Simulation summary

At the r2SCAN molecular dynamics level, the recoil ejection of SiBr3 from the surface of initially bare Si(100), with buckled dimers (p(2×2)), then modified (added Br: 10.2 per nm²) (kick along the outward normal to the group SiBr3 as a whole, which has 1 Si-Si bond to the surface and whose Si lies 1.15 Å below the highest atom, 1.18 nm² cell at 0 K, one trajectory after a recoil of 2.69 eV) shows an out-of-plane translational kinetic energy of the SiBr3 group at time 39.58 fs of 2.12 eV, an out-of-plane translational kinetic energy of the SiBr3 group at time 83.3 fs of 1.27 eV and an out-of-plane translational kinetic energy of the SiBr3 group at time 150.87 fs of 0.45 eV.